* PSSe2Y4 in P2/m, Cl_S, substituted fraction x = 1/4: DFT (r2SCAN) density of states within about 0.4 eV of the Fermi level 0.379 states/eV per atom
* KBiO2 in C2/c, (100) surface, 6.4 Å film: hybrid DFT (HSE06) mean distance to the nearest neighbour 2.187 Å, distance between the film's outermost nuclei 5.055 Å, shortest distance between two atoms 2.054 Å
* InN6Sc2Y3(0 1 0) surface in Cmmm, 7.1 Å thick: HSEsol calculated smallest direct gap 2.160 eV
* K2PbSSe in P-1, neutral Vac_Se, 30 atoms per supercell, pure elements as reference: DFT (PBEsol) (remark: doubtful: it relaxed to a cell whose proportions differ from the given one's by over 8%) formation energy 2.27 eV
* Y4ScAu5 in P4/mmm, (110) surface, 9.9 Å film: DFT (r2SCAN) (remark: doubtful) density of states within about 0.2 eV of the Fermi level 0.882 states/eV per atom
* ordered NaBr0.2I0.8 in I4/mmm: DFT (r2SCAN) hole mass (harmonic mean over directions) 1.029 m_e
* Cu2In4Sr3 in C2/m: DFT (PBEsol) (remark: without LO-TO splitting) highest zone-center phonon 152 cm-1
* S3SeSnZr in P3m1, Sb_Sn (site 1 of 2), substituted fraction x = 1/6: LC-ωPBE (remark: doubtful: the run may have ended in a false, metastable or unconverged electronic or spin state) calculated widest gap near the Fermi level 0.477 eV, calculated gap between filled and empty levels 0.000 eV, net spin moment of the cell 0.500 μB, largest spin moment on one atom 0.082 μB